Simulation summary

Within PBEsol on HSE06 geometries, an As antisite on the Ga site adjacent to the Ga vacancy (AsGa–VGa) in gallium(III) arsenide (charge 0, spin 1/2, about C1 symmetry, nucleus: As with 4 Ga at 2.46 to 2.48 Å, 4.06 Å from the atom with the most spin) (remark: probably depends on the cell's size; the isotropic part lacks core polarization; in a test radical the isotropic part was over 25% off the all-electron value) is found to have a ⁷⁵As isotropic hyperfine coupling constant a_iso of 13.0 MHz and an axial hyperfine interaction parameter b for ⁷⁵As (where A∥ = a + 2b) of 14.9 MHz.